A surface Ru atom (bonded to 9 Ru, and to F of the adsorbate; 1.2 Å below the adsorbate-free surface's top heavy atom; one of 2 alike) beside reacted XeF2 (split into Xe (on Ru) and 2 × F (on Ru)) on O-precovered Ru(0001) (0.25 ML, hcp sites, 2×2) (θ = 0.99 nm⁻²) was studied in r2SCAN ΔSCF on r2SCAN+rVV10 geometries (remark: its lab check passed, but had no case like this; other products may be lower), where its Fermi-referenced Ru 3d5/2 XPS binding energy calibrated to a single measured peak equals 280.05 eV, its Ru 3d5/2 binding energy shift relative to the substrate peak equals 0.05 eV, its initial-state contribution to the Ru 3d5/2 core-level shift relative to the substrate peak equals 0.13 eV and its Ru 3d5/2 final-state shift vs. the substrate line equals -0.08 eV.